Ca3InAsO3 in No. 194 by hybrid DFT (HSE06) → computed minimum direct band gap 0.817 eV
ilmenite-type LiNbO3 in R-3, +0.5% biaxial strain in the (0001) plane by DD-RSH-CAM → computed minimum direct band gap 6.898 eV [experiment: unstrained LiNbO3 (R3c): smallest direct gap 3.8 eV (single crystal, optical absorption)]
Ba2InPO6 in No. 225, +0.75% biaxial strain in the (001) plane by DD-r2SCANH → computed minimum direct band gap 3.131 eV
PoAlGaTe4 in No. 82 by BLYP → computed minimum direct band gap 1.521 eV
LaSe2 in Immm by r2SCAN0+SOC → computed minimum direct band gap 2.944 eV
PbZn3Hg2S5Se in Cm by WC → computed minimum direct band gap 0.709 eV
BaSrBiAsO6 in No. 146 by HISS+SOC → computed minimum direct band gap 4.150 eV
Ge3SiO8 in No. 71 by hybrid DFT (HSE06) → computed minimum direct band gap 4.466 eV
Li10N3Br in No. 187, +2% biaxial strain in the (0001) plane by hybrid DFT (HSE06) → computed minimum direct band gap 2.812 eV, strain energy 3.396 meV atom⁻¹, mean in-plane stress σ∥ (positive = tensile) 2.349 GPa
MgCu2SiSe4 in Pmn21 by hybrid DFT (HSE06) → computed minimum direct band gap 2.126 eV
rubidium yttrium bromide (Rb3YBr6) in No. 148, on the lattice of Rb3ScBr6 by DFT (LDA) → computed minimum direct band gap 4.174 eV
NaY2AgSe4 in P2/m, -2% uniaxial strain along [010] by hybrid DFT (HSE06) → computed minimum direct band gap 2.699 eV, strain energy 2.641 meV atom⁻¹, uniaxial normal stress (compression negative) -1.705 GPa
cadmium mercury zinc selenide (CdHg2Zn2Se5) in No. 160, +3.6% biaxial strain in the (0001) plane by MS-PBEl (remark: doubtful: the gap is so narrow that the bands may be crossed or inverted) → computed minimum direct band gap 0.117 eV
Li2Sr2BrCl5 in No. 1, on the lattice of Li2Ca2BrCl5 by DFT (PBEsol) → computed minimum direct band gap 5.043 eV
CdBe2S2Se in C222 by DFT (LDA) → computed minimum direct band gap 1.609 eV
LaSeO in I4/mmm, on the lattice of LaSO by hybrid DFT (HSE06) → computed minimum direct band gap 2.390 eV
copper yttrium telluride (CuYTe2) in No. 122, on the lattice of CuInTe2 by HISS → computed minimum direct band gap 2.269 eV
wurtz-stannite Ag2ZnSiS4, -1% biaxial strain in the (001) plane by hybrid DFT (HSE06) → computed minimum direct band gap 2.602 eV [experiment: unstrained Ag2ZnSiS4 (monoclinic, Pc): band gap 3.28 eV (direct)]
ScPS2Se2 in No. 5 by hybrid DFT (HSE06) → computed minimum direct band gap 1.910 eV, hole eff. mass (directional harmonic avg.) 1.165 mₑ
strontium magnesium nitride (SrMg2N2) in No. 164, -1.5% uniaxial strain along [1-100] by DFT (PBEsol) → computed minimum direct band gap 1.828 eV
silver lutetium gallium selenide (Ag2LuGaSe4) in No. 82 by PBE0 → computed minimum direct band gap 2.897 eV, Voigt–Reuss–Hill shear modulus 12.18 GPa, Hill-averaged Young's modulus 33.79 GPa, elastic tensor component C11 58.42 GPa, elastic tensor component C12 42.81 GPa, elastic tensor component C13 45.27 GPa
Cd3STe2 in No. 5 by hybrid DFT (HSE06) → computed minimum direct band gap 0.886 eV
zirconium titanium platinum silicide (ZrTiPt2Si2) in No. 115, -1.5% biaxial strain in the (001) plane by DFT (r2SCAN) → computed minimum direct band gap 1.274 eV
Hg2Cd2Se3Te in No. 115 by B1WC → computed minimum direct band gap 0.376 eV